First-principles data

Within r²SCAN, the Ba3Mg2 (101) surface in P4/mmm (4.2 Å film) is found to have a mean distance to the nearest neighbour of 3.547 Å, a distance between the film's outermost nuclei of 3.429 Å and a shortest distance between two atoms of 3.095 Å.
the CdZn4S4Se (100) surface in I-4m2 (3.9 Å film) was studied in HSE06, where its theoretical band gap equals 3.42 eV.
Within r²SCAN, the (010) surface of GaAlSSe2 in Cc (23.0 Å film) is found to have a surface energy of 0.38 J/m².
Within BEEF-vdW, Ti5Se4 in I4/m is found to have a density of states within about 0.4 eV of the Fermi level of 0.801 states/eV per atom.
Within MGGAC, TaSn2 in Fddd is found to have a density of states within about 0.4 eV of the Fermi level of 0.471 states/eV per atom.
The (100) surface of ScNi2B2C in I4/mmm (5.0 Å film) was studied in HSE06, where its density of states within about 0.2 eV of the Fermi level equals 0.401 states/eV per atom.
Cs2AgCoI4Cl2 in C2/m was studied in PBEsol (remark: doubtful), where its hole mass (harmonic mean over directions) equals 1.775 m_e.
the TiCoGe (10-10) surface in P63mc (10.3 Å film) was studied in LDA (remark: doubtful: it includes the strain energy of another functional's geometry), where its surface energy equals 2.84 J/m².